RbHS (space group R3m, no. 160), P = 3 GPa
functional: PBEsol
relative enthalpy ΔH vs. the Cmcm polymorph: 15.53 meV atom⁻¹